With r2SCAN+rVV10, we obtain for a Sc4HgS2(023) slab [Cmcm] a surface energy of 1.30 J/m².

Calculations on a Ti10GeSb6(11-20) slab [P-31m] with DFT (r2SCAN) yield a surface energy of 1.21 J/m².

With DFT (r2SCAN), we obtain for the (121) surface of HfGe [Immm] a surface energy of 1.38 J/m².

Calculations on a Mg2Zn7(01-15) slab [R-3m] with DFT (r2SCAN) yield a surface energy of 0.92 J/m².

With DFT (r2SCAN), we obtain for the (10-12) surface of HfZrAg2Ga2 [P-6m2] a surface energy of 1.50 J/m².

With DFT (r2SCAN), we obtain for the (100) surface of LaMg6Zn2 [P4/mmm] a surface energy of 0.94 J/m².

With DFT (r2SCAN), we obtain for a Ti8FeCu3(106) slab [P4/mmm] (no spin) a surface energy of 2.15 J/m².

Calculations on the (100) surface of HfVIr [Cmcm] with DFT (r2SCAN) yield a surface energy of 2.89 J/m².